Task: estimate the GGA-PBE result for Sr2UTe3 in C2/m.
Answer: net magnetic moment μ 0.00 μ_B/atom

Task: estimate the r2SCAN+rVV10 result for tavorite LiFe(PO4)(OH).
Answer: net magnetic moment μ 0.00 μ_B/atom